Calculated properties

ionizing electron–Ge(NH2)3 collision producing Ge(NH2)2 + NH2⁺ + 2e in the gas phase | ωB97M-V//ωB97X-D3(BJ) (remark: not checked against measurements) | thermodynamic energy threshold E_thr at 0 K: 12.50 eV
gas-phase MoO2Br2···Al(CH3)2Cl adduct formed prior to ligand exchange to MoO2BrCl and Al(CH3)2Br, in the singlet electronic state | ωB97X-D3(BJ) | Mo-Br bond length (bond that breaks during the reaction): 2.38 Å | Mayer bond order of the Mo–Br bond broken in the reaction: 1.13 | Al-Cl bond length (bond that breaks during the reaction): 2.24 Å | Mayer bond order of the Al–Cl bond broken in the reaction: 0.68 | d(Mo–Cl) for the bond formed by the reaction: 2.75 Å | MBO of the Mo–Cl bond that forms in the reaction: 0.46
gas-phase reaction Ir(hfac)(CO)2 → Ir(hfac)(CO) + CO, hfac: hexafluoroacetylacetonate | a collision-limit estimate on ωB97M(2)//PBE0-D3(BJ) with Lindemann falloff (remark: not checked against measurements) | log10 of the upper-bound first-order rate constant (s⁻¹) at 300 °C under 100 Pa of N2: -8.2
transfer of one I atom from adsorbed cyclo[CH(SiI2)CHCHCHCH] to the surface, giving cyclo[CH(SiI)CHCHCHCH]*, on the silicon-terminated (10-12) facet of TaSi2 | optB88-vdW//rev-vdW-DF2 (remark: the same calculation in rev-vdW-DF2 missed its lab check; the surface itself rearranges) | Ea from the adsorbed reactant: 0.23 eV
cubic diamond (carbon), point defect F_C, charge -1, spin 1, about C3v symmetry, nucleus: C with 4 C at 1.54 to 1.55 Å, 2.51 Å from the atom with the most spin, mean of 3 alike | HSE06 | isotropic ¹³C hyperfine coupling constant: 7.08 MHz | axial component b of the carbon-13 hyperfine tensor (A∥ = a + 2b): -0.73 MHz | Voronoi spin population of the atom: 0.013 electrons | l = 0 projected spin population in the atom's PAW sphere: 0.002 electrons | net p-electron spin within the atom's projector augmented-wave sphere: 0.010 electrons
the gas-phase dissociative ionization e⁻ + AlMe(CF3) → Al(CF3) + CH3⁺ + 2 e⁻ | CCSD(T)//ωB97X-D3(BJ) (remark: not checked against measurements) | thermodynamic energy threshold E_thr at 0 K: 11.58 eV
second intermediate in the aqueous cleavage of the Si-N bond of Si(NH2)(OH)2-NHSiH3 (a cluster model of silicon nitride) by acid hydrolysis with H3O⁺, 3 further explicit waters, etchant at 1 mol/L, associative path; at this point: adduct | B3LYP-D4/C-PCM | silicon–nitrogen separation along the bond to the leaving group: 1.753 Å
an isolated pair of neutral Be and Mo atoms, lowest electronic state found, relative to the separate atoms | scalar-relativistic r²SCAN (remark: not checked against measurements) | E_int at R = 0.8 Å: 83.90 eV | E_int at R = 0.9 Å: 51.74 eV | E_int at R = 1 Å: 32.11 eV | E_int at R = 1.1 Å: 20.37 eV | E_int at R = 1.2 Å: 13.45 eV | E_int at R = 1.3 Å: 9.195 eV
diamond cubic silicon (Fd-3m, no. 227), V_Si-Al_Si associate, charge 0, spin 1/2, about C2h symmetry, nucleus: Si with 4 Si at 2.34 to 2.36 Å, 2.36 Å from the atom with the most spin, mean of 4 alike | HSE06 (remark: sensitive to the k-mesh; the isotropic part lacks core polarization) | ²⁹Si isotropic hyperfine coupling constant: -2.19 MHz | b(²⁹Si) (A∥ = a + 2b): -2.31 MHz
4H-silicon carbide, N_i-Si_C associate, 4H polytype, charge +1, on the C site with 4 Si at 1.88 to 1.90 Å, atom: C with 5 Si at 1.95 to 2.10 Å, 2.1 Å from the defect | HSE06 ΔSCF on r²SCAN geometries (remark: such values missed their lab check) | C 1s core-level shift relative to the same site in the perfect crystal: 1.65 eV | C 1s core-level binding energy shift relative to the average over C sites in the perfect crystal: 1.62 eV
amorphous InGaZnO4 of low density (5.24 g/cm³), O atom (bonded to 2 In and 1 Zn at 1.91 to 2.05 Å), defect-free, quenched sample 8 | r²SCAN with semicore states (remark: such values missed their lab check; a learned potential made the glass) | oxygen-17 quadrupolar coupling C_Q: 5.73 MHz
α-cristobalite SiO2(101) surface with 4.9 single silanol groups per nm², Hf atom (in Cl3H2HfO3Si; bonded to 3 O, and to 2 O of the surface) of the adsorbed product of the step Hf-O-H* + SiCl4 → Hf-O-SiCl3* + HCl (earlier: HfCl4 binds at O-H and loses Cl as HCl, then H2O replaces the grafted group's Cl with OH, releasing HCl (three times)), 0.61 nm⁻² coverage | HSE06 ΔSCF on r²SCAN+rVV10 geometries (remark: not checked against measurements; the product may have lower forms; less sure for a transition metal in a compound) | XPS chemical shift of Hf 4f7/2 vs. Hf bonded to 4 Cl in HfCl4(g): -1.27 eV